Computed values

Within ωB97M-V//ωB97X-D3(BJ), gaseous AuH (name: gold monohydride) is found to have an Au 6s contribution to the orbital from which the electron is removed in vertical ionisation of 50 %, an Au 5d contribution to the orbital from which the electron is removed in vertical ionisation of 30 %, a H 1s contribution to the orbital from which the electron is removed in vertical ionisation of 18 % and a √⟨r²⟩ of the orbital emptied upon vertical ionization of 1.4 angstrom.